First-principles data

1. gaseous GaCl2(dmp), name: dichloro(3-dimethylaminopropyl)gallium: ωB97M-V//ωB97X-D3(BJ) Ga 4p contribution to the orbital occupied by the extra electron in the rearranged anion 37 %, Ga 4s contribution to the orbital occupied by the extra electron in the rearranged anion 26 %, Cl 3p contribution to the orbital occupied by the extra electron in the rearranged anion 16 %, C 2p contribution to the orbital occupied by the extra electron in the rearranged anion 11 %, weight of the added electron's orbital outside the occupied free-atom shells after rearrangement of the anion 6 %, rms radius of the added electron's orbital after rearrangement of the anion 2.1 Å
2. gaseous GaCpMe2, name: (cyclopentadienyl)dimethylgallium: ωB97M-V//ωB97X-D3(BJ) Ga 4p contribution to the orbital occupied by the extra electron in the rearranged anion 48 %, Ga 4s contribution to the orbital occupied by the extra electron in the rearranged anion 18 %, C 2p contribution to the orbital occupied by the extra electron in the rearranged anion 17 %, H 1s contribution to the orbital occupied by the extra electron in the rearranged anion 6 %, weight of the added electron's orbital outside the occupied free-atom shells after rearrangement of the anion 8 %, rms radius of the added electron's orbital after rearrangement of the anion 2.4 Å